{"formula": "rutile tin dioxide", "sg": "P4_2/mnm", "case": "Co_Sn defect, charge -1, spin 2, about D2h symmetry, nucleus: Sn with 6 O at 2.04 to 2.09 Å, 3.15 Å from the atom with the most spin, mean of 2 alike", "xc": "HSE06", "remark": "the isotropic part lacks core polarization", "Fermi contact term of the ¹¹⁹Sn hyperfine interaction [MHz]": 37.2, "¹¹⁹Sn dipolar hyperfine coupling T (A∥ = a_iso + 2T) [MHz]": 0.54}
{"formula": "zinc blende gallium arsenide", "sg": "F-43m", "case": "Sn_As defect, charge 0, spin 1/2, about C1 symmetry, nucleus: Sn with 4 Ga at 2.54 to 2.65 Å, part of the defect and with the most spin", "xc": "DD-PBE0 on HSE06 geometries", "remark": "probably depends on the cell's size; sensitive to the k-mesh; rough, as it's sensitive to the k-mesh; the isotropic part lacks core polarization", "Fermi contact term of the ¹¹⁹Sn hyperfine interaction [MHz]": 132, "¹¹⁹Sn dipolar hyperfine coupling T (A∥ = a_iso + 2T) [MHz]": -192}
{"formula": "C", "sg": "Fd-3m", "case": "N on C's site next to Sn on C's site, charge 0, spin 1/2, about Cs symmetry, nucleus: Sn with 1 N at 1.85 Å and 3 C at 1.88 to 1.92 Å, part of the defect, 2.61 Å from the atom with the most spin", "xc": "r2SCAN on HSE06 geometries", "remark": "the isotropic part lacks core polarization", "Fermi contact term of the ¹¹⁹Sn hyperfine interaction [MHz]": 88.3, "¹¹⁹Sn dipolar hyperfine coupling T (A∥ = a_iso + 2T) [MHz]": 7.64}
{"formula": "monoclinic HfO2", "sg": "P21/c", "case": "Sn on Hf's site next to W on Hf's site, charge -1, spin 1/2, about C1 symmetry, nucleus: Sn with 6 O at 2.06 to 2.39 Å, part of the defect, 3.43 Å from the atom with the most spin", "xc": "PBEsol on HSE06 geometries", "remark": "this charge is never the stable one; may be spin-contaminated; the isotropic part lacks core polarization", "Fermi contact term of the ¹¹⁹Sn hyperfine interaction [MHz]": 13356, "¹¹⁹Sn dipolar hyperfine coupling T (A∥ = a_iso + 2T) [MHz]": 46.0}